Calculated properties

bare Ru(0001), band of the C-H stretch of CH3 bonded to N (the higher in wavenumber of 2 such; 2 modes per cell) at the reacting site before the step NMe2* → MeN=CH2* + H* (earlier: NMe2 is adsorbed alone), 1.0 nm² cell by rev-vdW-DF2 (remark: not checked against measurements) -> infrared intensity I$_{⊥}$ (per cell, field perpendicular to the surface plane) 47 km/mol